Q: What does r²SCAN+rVV10 give for rhombohedral PdCoO<sub>2</sub> (0001)/hexagonal Zr<sub>5</sub>Al<sub>3</sub>C (0001), lattice match 2?
A: The separation work is 5.58 J/m², the shortest film–substrate distance is 2.33 Å and the ΔΦ (PdCoO<sub>2</sub> relative to Zr<sub>5</sub>Al<sub>3</sub>C) is 0.426 eV.

Task: estimate the r2SCAN result for Ta<sub>3</sub>C<sub>2</sub> (P-3m1).
Answer: B<sub>0</sub> 293 GPa

Task: estimate the r²SCAN+rVV10 result for tetragonal Sn (110)/cubic SrS (100), lattice match 2 (remark: this method failed a lab check: work of separation).
Answer: separation work 0.423 J/m²

Task: estimate the r²SCAN+rVV10 with HSE06 band edges result for cubic Rb<sub>2</sub>Se (111) on a cubic K<sub>2</sub>Te (111) substrate.
Answer: E<sub>v</sub>(Rb<sub>2</sub>Se) - E<sub>v</sub>(K<sub>2</sub>Te) -0.287 eV and E<sub>c</sub>(Rb<sub>2</sub>Se) - E<sub>c</sub>(K<sub>2</sub>Te) -0.437 eV

Q: What does r²SCAN+rVV10 give for hexagonal BeO (0001)A/orthorhombic LaRhO<sub>3</sub> (110)?
A: The separation work is 2.62 J/m², the shortest film–substrate distance is 1.55 Å and the interfacial dipole is 0.484 eV.

Task: estimate the r²SCAN+rVV10 with HSE06 band edges result for cubic LiI (100) on an orthorhombic Ag<sub>2</sub>GeS<sub>3</sub> (100) substrate.
Answer: E<sub>v</sub>(LiI) - E<sub>v</sub>(Ag<sub>2</sub>GeS<sub>3</sub>) -0.268 eV and E<sub>c</sub>(LiI) - E<sub>c</sub>(Ag<sub>2</sub>GeS<sub>3</sub>) 3.07 eV

Q: What does r2SCAN give for MgHf<sub>3</sub>N (Pm-3m)?
A: The ρ<sub>calc</sub> is 10.79 g cm⁻³, the ΔE vs. competing phases is 140 meV atom⁻¹, the E<sub>coh</sub> is 5.82 eV per atom and the DOS at E<sub>F</sub> is 0.55 per eV per atom.

Task: estimate the r²SCAN+rVV10 with HSE06 band edges result for the 2D heterostructure SiH/BiBrTe.
Answer: E<sub>c</sub>(SiH) - E<sub>c</sub>(BiBrTe) 1.85 eV

Task: estimate the r²SCAN+rVV10 result for hexagonal Ru (0001)/hexagonal Re (0001), lattice match 2.
Answer: separation work 5.39 J/m², shortest film–substrate distance 2.48 Å and ΔΦ (Ru relative to Re) -0.0341 eV

Task: estimate the r²SCAN+rVV10 with HSE06 band edges result for tetragonal Mo<sub>5</sub>Ge<sub>3</sub> (100) on a rhombohedral AlF<sub>3</sub> (01-12) substrate (remark: this method failed a lab check: a barrier's change between two metals on one substrate).
Answer: Φ<sub>Bn</sub> 1.76 eV and Φ<sub>Bp</sub> 8.99 eV

Q: What does r²SCAN+rVV10 with HSE06 band edges give for Fm-3m NaCl(110) on P41212 SiO2(100), fit 2?
A: The E<sub>v</sub>(NaCl) - E<sub>v</sub>(SiO<sub>2</sub>) is 1.19 eV and the E<sub>c</sub>(NaCl) - E<sub>c</sub>(SiO<sub>2</sub>) is 0.316 eV.

Task: estimate the a dielectric-dependent hybrid with spin–orbit coupling result for the junction between β-Ga1.25Al0.75O3 and β-Ga1.75Al0.25O3 on a (−201) β-Ga1.75Al0.25O3 substrate.
Answer: E<sub>c</sub>(β-Ga1.75Al0.25O3) - E<sub>c</sub>(β-Ga1.25Al0.75O3) -0.407 eV, calculated band gap E<sub>g</sub> of β-Ga1.25Al0.75O3 5.82 eV and calculated band gap E<sub>g</sub> of β-Ga1.75Al0.25O3 5.31 eV